{"compound": "trigonal ThSn2O6", "space_group": "P-31m", "method": "r2SCAN", "electron effective mass [m_e]": 0.46}
{"compound": "monoclinic Si5GeN8", "space_group": "Pm", "system": "-2.4% uniaxial strain along [010]", "method": "PBEsol", "electron effective mass [m_e]": 0.74}